Within r2SCAN meta-GGA, an In atom (bonded to 5 O; 2.59 Å from the defect) at interstitial H (charge +1; as a hydroxyl; nearest metals In at 2.6 Å, In at 2.6 Å, In at 2.8 Å, In at 2.9 Å and In at 3.1 Å) in amorphous InGaZnO_x (In/Ga/Zn molar ratio 3/1/1) (remark: such values missed their lab check, which had only other elements; a learned potential made the glass) is found to have a ¹¹⁵In quadrupolar coupling constant C_Q of -181 MHz and an electric field gradient asymmetry parameter of 0.54.
Within r2SCAN on HSE06 geometries, substitutional Pt on the Zn site in wurtzite ZnO (charge +2, spin 1, about C3v symmetry, nucleus: O with 4 Zn at 1.94 to 1.98 Å, 4.97 Å from the atom with the most spin, mean of 6 alike) (remark: the ground state is unsure; in a test radical the isotropic part was over 25% off the all-electron value) is found to have a ¹⁷O isotropic hyperfine coupling constant of -1.97 MHz and an anisotropic ¹⁷O hyperfine coupling constant b (A∥ = a + 2b) of -1.09 MHz.
Within HSE06 hybrid DFT, F_Se in free-standing monolayer 1T-HfSe2 (remark: depends on the cell's size; not checked against measurements) is found to have an E^f[D^0] with F2 gas and solid Se as reservoirs of -1.90 eV.
Within PBE0-D4//rev-vdW-DF2, solid Ga(C3H9As)Cl3 (C3H9As has SMILES C[As](C)C) (molecular crystal, space group P21/m, 2 formula units per primitive cell) (remark: the same calculation in rev-vdW-DF2 missed its lab check on differences between like compounds) is found to have a sublimation energy excluding zero-point and thermal contributions of 123.2 kJ/mol, a sublimation enthalpy ΔH_sub at 298 K of 117.8 kJ/mol and a D4 London dispersion contribution to the sublimation energy (no vibrations) of 91.3 kJ/mol.